{"compound": "ordered Hg0.75Cd0.25S", "space_group": "#121", "method": "r²SCAN with spin–orbit coupling", "valence-band spin-orbit splitting Δ_SO [eV]": 0.072, "valence-band spin-splitting energy [meV]": 0.00, "conduction band spin-splitting energy [meV]": 0.00}